r2SCAN with half a core hole gives an O atom (of a hydroxyl; neighbours Ga at 1.97 Å (which has 4 O), In at 2.14 Å (5 O), Zn at 2.47 Å (4 O); H at 0.981 Å; 0.98 Å from the defect) at interstitial H (charge +1; as a hydroxyl; nearest metals Ga at 2.4 Å, In at 2.7 Å, Zn at 2.9 Å, In at 2.9 Å and Zn at 3.2 Å) in a-InGaZnO4 at a low density of 4.75 g/cm³ (remark: such values missed their lab check; a learned potential made the glass) a shift in the O K-edge absorption threshold with respect to the same atom without the defect of 2.81 eV and a ΔE_centroid (O K-edge XAS, relative to the same atom without the defect) of 1.33 eV.